Formula & Symmetry & System & Theory & Remark & Result \\
\hline
clean Co(0001) surface & - & reaction [C2H5O]* + MoO2Cl2 → Cl* + [C2H5O]MoO2Cl at a full inhibitor layer of ethanol (bound by EtOH → C2H5O* + ½ H2; 5.4 per nm²), 1.47 nm² periodic slab, gas held at 10 Pa & transition-state theory on rev-vdW-DF2//r2SCAN+rVV10 & not checked against measurements; from a constrained structure, not a true saddle; the top may be a constrained point on the way into the layer; with estimated vibrations & log10 of the rate constant of the reverse reaction in s⁻¹ at 400 °C 2.6; log10 of the reaction probability at 400 °C -4.7 \\
reaction of MoO2Br2 gas with 3 HCOOH gas to form solid molybdenum, 3 CO2(g), 2 HBr(g) and 2 H2O(g) & - & - & RPBE//rev-vdW-DF2 & this method missed its lab check, putting depositions too far uphill & reaction energy without zero-point or thermal corrections 0.53 eV; reaction free energy at 200 °C with each gas at 1 bar -1.43 eV; reaction free energy at 300 °C with each gas at 1 bar -1.79 eV; reaction free energy at 400 °C with each gas at 1 bar -2.15 eV \\
wurtzite AlN with Y on 16.7% of the cation sites & - & (0001) film at +3% biaxial strain, one quasi-random Al40Y8N48 cell, single domain & LDA & not checked against measurements & elastic tensor component C11 280 GPa; elastic tensor component C12 115 GPa; elastic tensor component C13 115 GPa; elastic tensor component C33 224 GPa; elastic tensor component C44 108 GPa \\
fluorinated monoclinic HfO2(-111), with 18.3 F per nm² & - & ligand transfer F* + BCl3 → Cl* + BFCl2, which hands Cl to a top Hf atom (originally bonded to 5 F and 3 O; already with 2 Cl in place of as many F; already 2.8 Å from its original site), 1.31 nm² cell & r2SCAN+rVV10 & the starting surface has a lower form; the surface is metastable, as it has a lower form & ΔZPE of adsorption before reaction 0.03 eV \\
SiH3(NiPr2) on clean amorphous InGaZnO4 & - & 0.86 intact molecules per nm² & RPBE-D3//r2SCAN+rVV10 & not checked against measurements; partly dissociated, with a bond stretched by over 18%; one small patch, and a learned potential made the glass; at best metastable, as a reacted form is lower in r2SCAN+rVV10; a bond of the surface opens & ΔE_ads (negative means binding) -1.37 eV \\
Si(100)-(2×1) surface with every surface dimer terminated by one Cl per atom & - & etch step (*Ge)SiCl3 + *Ge-Cl → *Ge-*Ge + SiCl4(g) (SiCl4 leaving, with a neighbour's Cl; once the site has reacted with 2 Cl2; Ge in place of three of the site's Si neighbours), 1.18 nm² supercell & rev-vdW-DF2//r2SCAN+rVV10 & r2SCAN+rVV10 missed its lab check on desorption; a better way to the gas may need less; includes the strain of a crowded layer; other bonds change too & energy to desorb the gaseous product 0.12 eV \\
copper (Cu) & No. 225 & manganese impurity atom on the (111) facet, substitutional Mn on an edge Cu site of the {100}-microfaceted (A) step of unreconstructed (557), terrace width 12.4 Å, Mn spacing 7.6 Å along the step & PBEsol & - & vertical position with respect to the bulk-terminated step edge (positive upward) -0.02 Å; lateral offset from the unrelaxed step edge toward the lower terrace 0.00 Å; shortest Mn-Cu interatomic distance 2.54 Å \\
zinc-blende boron nitride & - & point defect O_N, defect charge +1, conc. 1E20 cm-3, temp. 300 K, relaxation-time approx., w/o free-carrier scattering & PBEsol (partly with r2SCAN force constants) + T-matrix and Boltzmann transport & the same calculation in r2SCAN missed its lab check on dopants that give free carriers; the defect's scattering is probably a little low & 50% accumulation frequency of the lattice thermal conductivity 9.2 THz; MFP at the 50% point of the phonon thermal conductivity accumulation function 370 nm \\
sigma-9 (114)[1-10] symmetric tilt grain boundary in bcc W containing H & - & one segregated atom for every 0.85 nm² of boundary & r2SCAN & not checked against measurements & energy change on moving the solute from an interstitial site in bulk W to its most stable site on either fracture surface -1.98 eV \\
electron-impact ion-pair formation from gas-phase Rh(NH2)2 yielding Rh(NH2)⁺ and NH2⁻ & - & - & ωB97M-V//ωB97X-D3(BJ) & not checked against measurements & 0 K thermochemical limit for the reaction 9.60 eV \\
gas-phase oxidative addition IrCp(CO) + SiH2Cl2 → IrH(SiHCl2)Cp(CO) & - & - & PBE0-D3(BJ)//ωB97X-D3(BJ) & the same calculation in ωB97M-V missed its lab check on transition metals' reaction enthalpies; strong spin-orbit coupling is left out & heat of reaction ΔH at 298 K -325.5 kJ mol⁻¹ \\
SiPh(OMe)3 adsorbed on β-Si3N4(0001) with 6.0 NH2 and 6.0 NH per nm² & - & 0.67 intact molecules per nm² & ωB97M-V//r2SCAN+rVV10 & not checked against measurements & ΔE_ads (negative means binding) -0.84 eV \\